DFT results

* rhombohedral TaMoC2 (R3, No. 146): a learned potential, on a structure that the potential relaxed and DFT didn't mean atomic volume of the structure optimised with a machine-learned potential and not with DFT 11.87 Å³ per atom, E_f (MLIP energy and geometry, not DFT-relaxed) -0.108 eV per atom, machine-learned force field energy above the hull of competing phases (MLFF-optimised geometry, not optimised by DFT) 345 meV/atom
* orthorhombic La2NiI (Pnma, No. 62): a learned potential, on a structure that the potential relaxed and DFT didn't mean atomic volume of the structure optimised with a machine-learned potential and not with DFT 29.30 Å³ per atom, E_f (MLIP energy and geometry, not DFT-relaxed) -0.744 eV per atom, machine-learned force field energy above the hull of competing phases (MLFF-optimised geometry, not optimised by DFT) 53 meV/atom